First-principles data

When cubic KCdF3 (Pm-3m) (at 3 GPa) is calculated with GW (G0W0 from PBE), the calculated E_gap is 6.11 eV.